Calculated properties

Compound	System	Theory	Remark	Log10 of the desorption rate constant in s⁻¹ (200 °C)	Log10 of the desorption rate constant in s⁻¹ (300 °C)	Log10 of the desorption rate constant in s⁻¹ (400 °C)
Co(acac)2* on the Co(0001) surface	acac: acetylacetonate	detailed balance with unit sticking on optB88-vdW//rev-vdW-DF2	the same calculation in rev-vdW-DF2 missed its lab check on binding energies	-6.0	-1.3	2.0
CH3Br on the mixed aluminum/scandium-terminated Al3Sc (111) surface	-	detailed balance with unit sticking on rev-vdW-DF2	this method missed its lab check on binding energies	8.4	9.5	10.2
SiH3I adsorbed on the Cu(111) surface	-	detailed balance with unit sticking on optB88-vdW//rev-vdW-DF2	the same calculation in rev-vdW-DF2 missed its lab check on binding energies	10.9	11.8	12.5
NHNH adsorbed on the Rh(111) surface	-	detailed balance with unit sticking on optB88-vdW//rev-vdW-DF2	the same calculation in rev-vdW-DF2 missed its lab check on binding energies	-2.9	0.5	2.9
BH3 adsorbed on the Ru(10-15) surface	-	detailed balance with unit sticking on r²SCAN+rVV10//rev-vdW-DF2	the same calculation in rev-vdW-DF2 missed its lab check on binding energies	-18.1	-12.1	-7.9
CH3CH2CH3 adsorbed on the Mo(321) surface	-	detailed balance with unit sticking on optB88-vdW//rev-vdW-DF2	the same calculation in rev-vdW-DF2 missed its lab check on binding energies	10.9	11.8	12.4
CH2CNH on the mixed nickel/silicon-terminated NiSi (111) surface	-	detailed balance with unit sticking on rev-vdW-DF2	this method missed its lab check on binding energies	-8.4	-3.6	-0.3
CH3CHCH2 adsorbed on the Ir(111) surface	-	detailed balance with unit sticking on rev-vdW-DF2	this method missed its lab check on binding energies	3.8	6.1	7.8
SiH3N(CH3)2* on Si-terminated Mo3Si(110)	-	detailed balance with unit sticking on RPBE//rev-vdW-DF2	the same calculation in rev-vdW-DF2 missed its lab check on binding energies	7.9	9.9	11.2
AlI3 on the mixed aluminum/nickel-terminated NiAl (110) surface	-	detailed balance with unit sticking on r²SCAN+rVV10//rev-vdW-DF2	the same calculation in rev-vdW-DF2 missed its lab check on binding energies	-5.9	-2.0	0.7
Cu(hfac)2 adsorbed on Al-terminated θ-CuAl2(001)	hfac: hexafluoroacetylacetonate	detailed balance with unit sticking on rev-vdW-DF2	this method missed its lab check on binding energies	-45.8	-34.4	-26.3
F adatom on W(110)	-	detailed balance with unit sticking on r²SCAN+rVV10//rev-vdW-DF2	the same calculation in rev-vdW-DF2 missed its lab check on binding energies	-38.3	-29.1	-22.7